{"compound": "polar orthorhombic HfO2 (space group 29) with cation-site Sr at 3.12% and compensating O vacancies on 1.56% of the O sublattice", "system": "(111) layer biaxially strained by -2%, one Hf31SrO63 quasirandom cell, no configurational averaging", "method": "r2SCAN+rVV10", "remark": "not checked against measurements", "a-axis lattice parameter [Å]": 5.198, "lattice constant b [Å]": 4.986, "lattice parameter c [Å]": 5.031}
{"compound": "amorphous indium gallium oxide with an atomic In:Ga ratio of 1:5", "system": "O atom (of a hydroxyl; neighbours Ga at 1.91 Å (which has 4 O), Ga at 1.97 Å (5 O); H at 0.999 Å; 1.0 Å from the defect) at interstitial H (charge +1; as a hydroxyl; nearest metals Ga at 2.3 Å, Ga at 2.4 Å, Ga at 2.5 Å, In at 3.1 Å and In at 3.2 Å)", "method": "DFT-r2SCAN", "remark": "not checked against measurements; a learned potential made the glass; without the cell's charged background, about 0.2 eV higher per unit of positive charge; with the core hole its sign may differ", "initial-state O 1s core-level binding energy shift relative to the O average in the defect-free film [eV]": 1.09, "initial-state O 1s core-level binding energy shift relative to the same atom in the defect-free structure [eV]": 1.39}
{"compound": "hydrogen-free silicon oxycarbide glass with 9 atomic percent carbon (simulated as Si42C10O64)", "system": "one NH3 molecule, most stable site in a single supercell, center 2.38 Å from the nearest unperturbed host atom, shortest guest–host distance d(N–Si) = 1.97 Å", "method": "rev-vdW-DF2 on r2SCAN+rVV10 geometries", "remark": "not checked against measurements; the glass is a bond-switching model; for the intact gas, which may also react with the glass", "solution energy E_sol (gas-phase reference, negative = bound) [eV]": -1.24}
{"compound": "amorphous SiO2 with 4.1 OH/nm²", "system": "inhibitor layer of FC6H4NH2 (bound by FC6H4NH2 + OH* → C6H5NF* + H2O), 1.45 nm² periodic slab model", "method": "optB88-vdW//r2SCAN+rVV10", "remark": "r2SCAN+rVV10 missed its lab check on layers' densities and losses; one patch of a glass that a learned potential made; the slab has a lower form; this layer may not form", "reaction energy per additional molecule on increasing the coverage from 0 to 0.7 nm⁻² [eV]": -0.16, "reaction energy per additional molecule on increasing the coverage from 0.7 to 1.4 nm⁻² [eV]": 0.00, "reaction energy per additional molecule on increasing the coverage from 1.4 to 2.1 nm⁻² [eV]": -0.05, "reaction energy per additional molecule on increasing the coverage from 2.1 to 2.8 nm⁻² [eV]": 0.17}
{"compound": "B2 RuAl", "space_group": "Pm-3m", "system": "Ga on Al's site", "method": "DFT-PBEsol", "remark": "not checked against measurements", "relaxation volume [Å³]": 0.3, "dE_f/dε for biaxial strain in the (001) plane, tension positive [meV/%]": -4, "∂E_form/∂ε for [100] uniaxial loading with free lateral relaxation, tensile strain positive [meV/%]": -1}
{"compound": "OH adsorbed on chlorinated rutile TiO2(110) with 2.6 terminal and 2.6 bridging Cl per nm²", "system": "adsorbed as the whole molecule, 0.87 per square nanometre", "method": "RPBE-D3//r2SCAN+rVV10", "remark": "not checked against measurements; depends on the slab's thickness; a bond of the surface opens", "adsorption energy E_ads (negative = exothermic) [eV]": -2.08}
{"compound": "antipolar orthorhombic (Pbca) HfO2 with La on 6.25% of the cation sites and W on 3.12% of the cation sites", "system": "stress-free, one quasi-random Hf29La2WO64 cell", "method": "HSE06 on r2SCAN+rVV10 geometries", "remark": "not checked against measurements", "theoretical bandgap energy (counting any defect levels) [eV]": 3.93}
{"compound": "zinc-blende GaP", "space_group": "F-43m", "system": "O on P's site, in its lowest form at each charge", "method": "DD-r2SCAN", "remark": "not checked against measurements", "minimum principal component of the elastic dipole tensor, charge state -1, Fermi level at the valence band maximum (positive for expansion) [eV]": -15.8, "P2 (principal elastic dipole components ordered P1 ≤ P2 ≤ P3, positive = expansive), q = -1, EF = E_VBM [eV]": -11.3, "maximum eigenvalue of the elastic dipole tensor Pij for q = -1 and EF = E_VBM (positive = expansive) [eV]": 0.8}
{"compound": "V2N", "space_group": "P-31m", "system": "W migration by the vacancy mechanism, on V's site, paired with a vacancy of V", "method": "RPBE on r2SCAN geometries", "remark": "the same calculation in r2SCAN missed its lab check; a lower path may be missing", "Q at fixed vacancy concentration [eV]": 3.07}
{"compound": "gaseous RuF(CO)4", "system": "name: tetracarbonylfluororuthenium", "method": "binary-encounter-Bethe (BEB) theory on Hartree-Fock orbitals with an ωB97M-V threshold", "remark": "not checked against measurements; Hartree-Fock's electronic state may differ from DFT's", "maximum total EI cross section [Å²]": 15.1, "energy of the electron-impact ionisation cross-section maximum [eV]": 101}
{"compound": "Ge-Si hydrolysis aided by F⁻ (aqueous, SiGe modeled as the cluster Ge(SiH3)(OH)2-SiH3)", "system": "associative attack at 1 molar etchant, with 3 more water molecules included explicitly", "method": "ωB97M-V/SMD//B3LYP-D4", "remark": "this method missed its lab check", "electronic energy of the entrance-channel complex relative to the separated-reactant asymptote [kJ/mol]": -50.9, "ΔEel(separated reactants → TS1, Ge–O formation + 3 H transfers) [kJ/mol]": 31.4, "relative electronic energy of the first intermediate (adduct, separated reactants = 0) [kJ/mol]": 13.7, "Eel(TS2, Ge–Si cleavage) − Eel(separated reactants) [kJ/mol]": 68.8, "INT2 electronic energy relative to infinitely separated reactants (bond broken, new substituent on the central atom) [kJ/mol]": 70.5, "third transition-state electronic energy for 2 hydrogen transfers, referenced to infinitely separated reactants [kJ/mol]": 83.4}
{"compound": "InGaZnO4 (amorphous, low density, 5.24 g/cm³)", "system": "Ga atom (neighbours O at 1.81, 1.82, 1.84 and 1.86 Å; nearest metal In at 3.10 Å), quenched structure 8, no defects", "method": "r2SCAN ΔSCF", "remark": "not checked against measurements; a learned potential made the glass", "Ga 2p XPS binding energy shift vs. the mean over Ga atoms in the defect-free film [eV]": -0.16}